[r2SCAN+rVV10] free-standing slab model of the (110) surface of polar orthorhombic Pmn2_1 HfO₂ containing 5 cation layers, indexed with a = 3.4 Å, b = 5.1 Å, c = 3.8 Å, coverage of 2 H₂O per 47 Å² on each surface (remark: not checked against measurements; sensitive to the arrangement of H): mean cation Bader charge in cation layer 1 (counted from the face with the higher vacuum level) = 2.66 e, mean cation Bader charge in cation layer 2 (counted from the face with the higher vacuum level) = 2.66 e, mean cation Bader charge in cation layer 3 (counted from the face with the higher vacuum level) = 2.66 e, mean cation Bader charge in cation layer 4 (counted from the face with the higher vacuum level) = 2.66 e, mean cation Bader charge in cation layer 5 (counted from the face with the higher vacuum level) = 2.66 e
[r2SCAN+rVV10] a free-standing (0001) film of 6 cation layers cut from α (corundum, R-3c) Ga2O3, indexed on a 5.0 × 5.0 × 13.4 Å cell, bare (remark: not checked against measurements): mean cation Bader charge in cation layer 1 (counted from the surface, mean of both faces) = 1.91 e, mean cation Bader charge in cation layer 2 (counted from the surface, mean of both faces) = 1.98 e, mean cation Bader charge in cation layer 3 (counted from the surface, mean of both faces) = 1.97 e
[r2SCAN+rVV10] a free-standing (100) film of 6 cation layers cut from θ (C2/m) Al2O3, indexed on a 11.8 × 2.9 × 5.6 Å cell, at -2% biaxial strain, bare (remark: not checked against measurements): mean cation Bader charge in cation layer 1 (counted from the surface, mean of both faces) = 2.49 e, mean cation Bader charge in cation layer 2 (counted from the surface, mean of both faces) = 2.50 e, mean cation Bader charge in cation layer 3 (counted from the surface, mean of both faces) = 2.50 e
[r2SCAN+rVV10] unsupported (111) nanosheet comprising 5 cationic layers of orthorhombic Pca21-Hf₀.₅Zr₀.₅O₂, polar axis c, Hf and Zr in alternate planes, at +1.5% biaxial strain, with 1 × (OH⁻ added on the positive face and H⁺ added on the negative face) per 47 Å² cell (remark: not checked against measurements): mean cation Bader charge in cation layer 1 (counted from the polarization's positive face) = 2.65 e, mean cation Bader charge in cation layer 2 (counted from the polarization's positive face) = 2.67 e, mean cation Bader charge in cation layer 3 (counted from the polarization's positive face) = 2.68 e, mean cation Bader charge in cation layer 4 (counted from the polarization's positive face) = 2.68 e, mean cation Bader charge in cation layer 5 (counted from the polarization's positive face) = 2.65 e
[r2SCAN+rVV10] a free-standing (10-10) film of 6 cation layers cut from wurtzite (P63mc) AlN, 2×1 cell, with 1 NH3 taken up on each face per 31 Å² cell (remark: not checked against measurements): mean cation Bader charge in cation layer 1 (counted from the surface, mean of both faces) = 2.40 e, mean cation Bader charge in cation layer 2 (counted from the surface, mean of both faces) = 2.41 e, mean cation Bader charge in cation layer 3 (counted from the surface, mean of both faces) = 2.42 e
[r2SCAN+rVV10] a free-standing (100) film of 8 cation layers cut from rock salt (Fm-3m) MgO, in-plane lattice relaxed, with areas as cut, bare (remark: not checked against measurements): mean cation Bader charge in cation layer 1 (counted from the surface, mean of both faces) = 1.68 e, mean cation Bader charge in cation layer 2 (counted from the surface, mean of both faces) = 1.66 e, mean cation Bader charge in cation layer 3 (counted from the surface, mean of both faces) = 1.67 e, mean cation Bader charge in cation layer 4 (counted from the surface, mean of both faces) = 1.67 e
[r2SCAN+rVV10] nonpolar o-phase (Pbcn) ZrO₂ (101) film with 3 layers of metal ions and vacuum on both sides, indices defined for lattice constants 5.0, 5.6, 5.2 Å, nothing adsorbed (remark: not checked against measurements; the Pbcn crystal isn't quite a minimum; the film left that phase as it relaxed, and what it became depends on the search): mean cation Bader charge in cation layer 1 (counted from the face with the higher vacuum level) = 2.58 e, mean cation Bader charge in cation layer 2 (counted from the face with the higher vacuum level) = 2.64 e, mean cation Bader charge in cation layer 3 (counted from the face with the higher vacuum level) = 2.62 e
[r2SCAN+rVV10] freestanding anatase (I41/amd) TiO₂ (112) slab with 6 cation layers, surface excess of 1 O per 29 Å² on each side, as peroxo species (remark: not checked against measurements): mean cation Bader charge in cation layer 1 (counted from the surface, mean of both faces) = 2.24 e, mean cation Bader charge in cation layer 2 (counted from the surface, mean of both faces) = 2.35 e, mean cation Bader charge in cation layer 3 (counted from the surface, mean of both faces) = 2.35 e
[r2SCAN+rVV10] a free-standing (10-10) film of 6 cation layers cut from wurtzite (P63mc) ZnO, 2×1 cell, with 1 × (O replaced by 2 F) on each face per 34 Å² cell (remark: not checked against measurements): mean cation Bader charge in cation layer 1 (counted from the surface, mean of both faces) = 1.31 e, mean cation Bader charge in cation layer 2 (counted from the surface, mean of both faces) = 1.27 e, mean cation Bader charge in cation layer 3 (counted from the surface, mean of both faces) = 1.27 e
[r2SCAN+rVV10] free-standing rock-salt (Fm-3m) GaN(100) slab with 9 cation layers, bare surfaces (remark: not checked against measurements): mean cation Bader charge in cation layer 1 (counted from the surface, mean of both faces) = 1.67 e, mean cation Bader charge in cation layer 2 (counted from the surface, mean of both faces) = 1.71 e, mean cation Bader charge in cation layer 3 (counted from the surface, mean of both faces) = 1.74 e, mean cation Bader charge in cation layer 4 (counted from the surface, mean of both faces) = 1.73 e, mean cation Bader charge in cation layer 5 (counted from the surface, mean of both faces) = 1.74 e
[r2SCAN+rVV10] free-standing GeO₂(001) (α-PbO₂-type parent phase, Pbcn, No. 60, thickness of 2 cation layers), indices defined for lattice constants 4.3, 5.3, 4.8 Å, nothing adsorbed (remark: not checked against measurements; the film left that phase as it relaxed, and what it became depends on the search): mean cation Bader charge in cation layer 1 (counted from the surface, mean of both faces) = 2.48 e
[r2SCAN+rVV10] unsupported 6-cation-layer slab model of the rutile (P42/mnm) SnO₂ (101) surface, clean film held at -2% biaxial lattice strain (remark: not checked against measurements): mean cation Bader charge in cation layer 1 (counted from the surface, mean of both faces) = 2.48 e, mean cation Bader charge in cation layer 2 (counted from the surface, mean of both faces) = 2.61 e, mean cation Bader charge in cation layer 3 (counted from the surface, mean of both faces) = 2.61 e